First-principles data

Formula  Space group  Case  Functional  Remark  Result
diamond (C)  -  substitutional sodium dopant, lowest-energy structure taken separately for each charge  HSE06  the spin is unsure  charge-state +1 relaxation volume, Fermi level pinned to the valence band edge 10.4 Å3; relaxation volume ΔV<sub>rel</sub> of the +1 charge state, Fermi energy at the conduction band edge 11.3 Å3; slope of defect formation energy vs. (001) biaxial tensile strain, charge state +1, Fermi level at VBM -538 meV/%; strain coefficient of the formation energy for uniaxial stress along [110], tension positive, charge state q = +1, E<sub>F</sub> = VBM -266 meV/%
polar orthorhombic (Pca21) Hf0.5Zr0.5O2 with Sn on 6.25% of the cation sites  -  (111) film at 0% biaxial strain, one quasi-random Hf15Zr15Sn2O64 cell, single domain, axis 1 the long one and 3 along the polarization as counted from fluorite  LDA  not checked against measurements  second-order elastic constant C44 91 GPa; second-order elastic constant C55 93 GPa; second-order elastic constant C66 135 GPa
gas-phase reaction Al(CH3CH(CH2)CH3)2Cl → Al(CH3CH(CH2)CH3)Cl + CH3CH(CH2)CH3  -  -  PBE0-D3(BJ)  not checked against measurements  enthalpy of reaction at 298 K 311.5 kJ/mol; reaction entropy at 298 K and 1 bar 199 J/(mol K)
ZnGaInO<sub>4</sub>  P2/m  phosphorus on the oxygen site, row-ordered Ga/Zn, q = +2, S = 1/2, O site coordinated by 2 Ga and 2 Zn (mean distance 2.03 Å), approximately C1 symmetry  r2SCAN on HSE06 geometries  this charge is never the stable one  combined contribution of all gallium atoms to the net spin magnetisation 0.04 electrons; combined contribution of all indium atoms to the net spin magnetisation 0.01 electrons; combined contribution of all oxygen atoms to the net spin magnetisation 0.36 electrons; combined contribution of all phosphorus atoms to the net spin magnetisation 0.47 electrons; combined contribution of all zinc atoms to the net spin magnetisation 0.12 electrons
unsupported (111) nanosheet comprising 8 cationic layers of orthorhombic Pca21-HfO<sub>2</sub>  -  c-axis polarization, substitution of 2 F for one O on both sides of the slab (4 per side, cell area 45 Å²)  r2SCAN+rVV10  not checked against measurements  bulk energy of the parent phase with respect to monoclinic P21/c bulk 44.8 meV per cation; E<sub>vac</sub>(P+ face) − E<sub>vac</sub>(P− face) -2.36 eV; ionization energy shift with respect to the bare film (referenced to the bulk band edge, average of both faces) 1.58 eV
hydroxylated α-cristobalite SiO<sub>2</sub>(101) (single silanols, 4.9 OH/nm²)  -  band of the O-H stretch of hydrogen-bonded OH bonded to Si (the higher in wavenumber of 2 such; one mode per cell) at the reacting site after the step O-H* + SiMe2(NMe2)2 → O-SiMe2(NMe2)* + HNMe2, A<sub>cell</sub> = 1.6 nm²  r2SCAN+rVV10  not checked against measurements; the product may have lower forms  infrared band strength per cell for out-of-plane polarisation 0.5 km/mol
BHOC(CH<sub>3</sub>)(CHC(CH<sub>3</sub>)(O)) on the (111) surface of copper  -  -  r2SCAN+rVV10//rev-vdW-DF2  the same calculation in rev-vdW-DF2 missed its lab check; some starts fell apart, so it may be short-lived  formation energy relative to BH<sub>3</sub>(g), H<sub>2</sub>O(g), CH<sub>4</sub>(g) and H<sub>2</sub>(g) 4.24 eV
GeF<sub>2</sub>⁻(g) → GeF⁻(g) + F(g)  -  -  ωB97M-V//ωB97X-D3(BJ)  not checked against measurements  dissociation energy D_0 5.44 eV
reaction SiH2SiH2* → 2 SiH2* on Si/Ti-terminated C54-TiSi2(131) (axes a < b < c)  -  -  harmonic transition-state theory on r2SCAN+rVV10//rev-vdW-DF2  the same calculation in rev-vdW-DF2 missed its lab check on barriers; the saddle has no imaginary mode on a rigid slab; the barrier may be too low, as DFT didn't follow the whole path  log10(k<sub>f</sub>/s⁻¹) at 200 °C 10.5; log10(k<sub>f</sub>/s⁻¹) at 300 °C 10.9; log10(k<sub>f</sub>/s⁻¹) at 400 °C 11.1; log10 of the reverse rate constant in s⁻¹ at 300 °C, per site at unit coverages 1.3
Sr + Zr system (two neutral atoms in free space)  -  lowest-lying electronic state obtained  scalar-relativistic r2SCAN  -  ε<sub>HOMO</sub>(R = 0.7 Å) -4.40 eV; ε<sub>HOMO</sub>(R = 0.8 Å) -4.14 eV; ε<sub>HOMO</sub>(R = 0.9 Å) -4.18 eV; ε<sub>HOMO</sub>(R = 1 Å) -4.62 eV; ε<sub>HOMO</sub>(R = 1.1 Å) -4.30 eV; ε<sub>HOMO</sub>(R = 1.2 Å) -3.96 eV
Co(0001) slab with a CHC adsorbate layer  -  lateral cell area: 0.85 nm²  RPBE//rev-vdW-DF2  not checked against measurements; the surface itself rearranges  E<sub>form</sub> per adsorbate (mean, 9.4 nm⁻², reference states CH<sub>4</sub>(g), H<sub>2</sub>(g)) 4.18 eV
AlNi  Pm-3m  one F atom captured by the Ni monovacancy, F at a site neighboring 2 Al  r2SCAN  -  smallest ħω of the three localized F modes in a rigid host lattice 19 meV; second-lowest of the three local vibrational mode energies of F (host atoms fixed) 30 meV; vibrational quantum hν of F in a rigid host (stiffest of three modes) 32 meV
hexagonal La2O3  P-3m1  Si on La's site next to interstitial O, in its lowest form at each charge  HSE06  the supercell may bias an open shell's anisotropy; not checked against measurements  lowest principal value of the force dipole tensor at defect charge q = +2, Fermi level at the top of the valence band (positive when it dilates the crystal) -4.2 eV; elastic dipole tensor, middle principal component, q = +2, E<sub>F</sub> at VBM, positive if the defect expands the lattice 0.5 eV; maximum principal elastic dipole, charge +2, E<sub>F</sub> − E<sub>VBM</sub> = 0 (positive for expansion) 13.7 eV
gaseous Ru(O2CH)2  -  name: bis(formato)ruthenium  ωB97M-V//ωB97X-D3(BJ)  not checked against measurements; a ground state's spin is unsure  adiabatic electron affinity 1.43 eV; anion vertical detachment energy 1.50 eV
wurtzite Al<sub>0.67</sub>Sc<sub>0.33</sub>N containing 8.33 at.% lanthanum relative to total cations  -  (0001) layer biaxially strained by -3%, one Al<sub>28</sub>Sc<sub>16</sub>La<sub>4</sub>N<sub>48</sub> quasirandom cell, no configurational averaging  LDA  the same calculation in r2SCAN+rVV10 missed its lab check  ε<sub>xx</sub>^∞ (x ⊥ c) 6.00; high-frequency dielectric constant parallel to the c axis 6.11
the gas-phase dissociation InH3(OH2) → InH2(OH2) + H  -  -  ωB97M-V//ωB97X-D3(BJ)  not checked against measurements  energy required to break the bond at T = 0 K 3.14 eV
wurtzite CoO(0001) with 5.7 bridging OH per nm² (a model of cobalt's native oxide)  -  reaction O-H* + HfCp(OMe)3 → O-Hf(OMe)3* + CpH (HfCp(OMe)3 = (cyclopentadienyl)trimethoxohafnium), 1.40 nm² cell, gas at 10 Pa  transition-state theory on optB88-vdW//r2SCAN+rVV10  r2SCAN+rVV10 missed its lab check on sticking probabilities; includes a rearrangement of the surface; other bonds change too; this method nearly closes the oxide's gap; with estimated vibrations  common logarithm of the forward reaction rate coefficient (per second, from the adsorbed state) at 250 °C 9.0
the reaction SiHBr2* → SiHBr* + Br* on Si-terminated Mo3Si(110)  -  -  RPBE//rev-vdW-DF2  not checked against measurements  reaction energy for separately adsorbed reactants and products -0.27 eV
rock-salt MgO  -  zinc on the magnesium site, charge 0, atom: Mg with 6 O at 2.10 Å, 3.0 Å from the defect  r2SCAN ΔSCF  such values missed their lab check, which had only other elements; the frozen core may make Mg's shifts 10 to 20% too large  Mg 2p core-level shift (CLS) referenced to the ideal bulk crystal 0.02 eV; initial-state contribution to the Mg 2p core-level shift relative to the perfect crystal 0.02 eV; core-hole screening component of the magnesium 2p XPS chemical shift vs. the defect-free crystal 0.00 eV
cubic Y<sub>2</sub>O<sub>3</sub>  Ia-3  gallium on the yttrium site, Wyckoff 8a site, 6-fold coordinated by O, mean neighbour distance 2.28 Å  r2SCAN with HSE06 band edges  the host's gap may be too narrow; the carriers probably lie mostly on the host's atoms  trap level E<sub>t</sub> − E<sub>v</sub> (0/2-) 4.69 eV; trap depth E<sub>c</sub> − E<sub>t</sub> (0/2-) 0.97 eV
second transition state in the aqueous cleavage of the Si-O bond of Si(NH2)2(OH)-OSiH3 (a cluster model of silicon oxynitride) by HF  -  3 further explicit waters, etchant at 1 mol/L, associative path; at this point: 2 H transfers  ωB97M-V/SMD//B3LYP-D4  -  Si(central)–O(leaving) Wiberg index 0.65; IAO-derived charge of the silicon center 1.81 e; net atomic charge of the leaving O from IAO population analysis -1.03 e
the aqueous equilibrium [In(H2O)6]³⁺ + C2H6O7P2²⁻ ⇌ [In(C2H6O7P2)(H2O)4]⁺ + 2 H2O  -  ligand, in any protonation state: 1-hydroxyethane-1,1-diphosphonate  r2SCAN-D4/SMD//B3LYP-D4 with no outer waters  the same calculation in ωB97M-V/SMD missed its lab check; the method's mean absolute error on like measurements is 8.8 log units  base-10 logarithm of the binding constant K at 25 °C 21.9
monoclinic P21/c HfO<sub>2</sub> with 6.25% cation-site Nd doping and 1.56% of O sites vacant for charge compensation  -  relaxed lattice parameters and positions (zero stress), one Hf<sub>30</sub>Nd<sub>2</sub>O<sub>63</sub> SQS, no configurational averaging  LDA  -  mean static relative permittivity at constant strain 17.8; lowest principal static κ at fixed strain 14.7; intermediate principal clamped static permittivity ε^S 18.5; highest principal component of the static clamped-strain permittivity 20.1
polar orthorhombic (Pca21) HfO<sub>2</sub> with Si on 6.25% of the cation sites  -  (001) thin film, in-plane biaxial strain 0%, one Hf<sub>30</sub>Si<sub>2</sub>O<sub>64</sub> quasirandom supercell, homogeneous ferroelectric switching along the Pbcm path in which O²⁻ penetrates the cation planes  r2SCAN  not checked against measurements  transition-state energy for polarization switching, relative to the initial polar state 209.4 meV per formula unit; energy difference between the reversed and initial states at fixed dopant positions 0.2 meV per formula unit; spontaneous polarization P<sub>s</sub> (half the switched charge along c) 83.5 μC cm⁻²